A surface Si atom (bonded to F and 3 Si, and to N of the adsorbate; 1.2 Å below the adsorbate-free surface's top heavy atom) beside intact adsorbed Zr(NMe2)4 on F-terminated Si(100)-(2×1) (one F per dimer atom) (θ = 0.85 nm⁻²) was studied in HSE06 ΔSCF on r2SCAN+rVV10 geometries (remark: its lab check passed, but had no case like this; at best metastable, as a reacted form is lower), where its Si 2p3/2 core-level binding energy (CLBE, from the surface's pre-adsorption vacuum level, aligned to one measured peak) equals 106.92 eV and its Si 2p3/2 core-level shift with respect to the substrate line equals 1.20 eV.

Within PBEsol on HSE06 geometries, a C vacancy (charge 0; 6.9 Å into the 4H-SiC from the interface; nearest its centre are Si at 1.8 Å, Si at 1.8 Å and Si at 1.8 Å) in a stack of SiO2/4H-SiC(11-20) stack (remark: atoms' shifts narrowly missed their lab check; one small model of the interface) is found to have a defect-induced initial-state Si 2p binding-energy shift averaged over 4 atoms 1.8 Å from the defect center of 0.18 eV, a change in C 1s binding energy on introducing the defect (initial-state model, 2-atom average for the lower-valued of 2 kinds of site 2.9 Å from the defect centre) of 0.42 eV, an initial-state C 1s BE shift due to the defect for the atom with the higher of 2 distinct values 2.9 Å from its center of 0.46 eV, an initial-state C 1s XPS shift produced by the defect at a single atomic site 3.0 Å from its center of 0.43 eV, a defect-induced initial-state C 1s binding-energy shift averaged over 6 atoms 3.1 Å from the defect center of -0.04 eV and an initial-state Si 2p XPS shift produced by the defect at a single atomic site 3.1 Å from its center of -0.02 eV.